DFT results

Compound	Space group	Functional	Electron effective mass [m_0]
Na3DyY2S6	C2/m	DFT (r2SCAN)	0.56